DFT results

C16 Si15 W1 (space group Cm, #8)
functional: r²SCAN
formation energy: -0.16 eV per atom

Nb1 O56 Si8 V15 (space group R3, #146)
functional: r²SCAN
formation energy: -2.59 eV per atom